Calculated properties

With PBEsol, we obtain for cubic lead scandium niobate (Pb2ScNbO6) (Fm-3m) (on the lattice of Pb2AlNbO6) a lowest optical phonon at the zone centre (negative if imaginary) of -191.0 cm⁻¹, a mean electronic relative permittivity of 7.222, a long-wavelength refractive index (mean over directions) of 2.687 and a birefringence (extraordinary less ordinary index) of 0.000.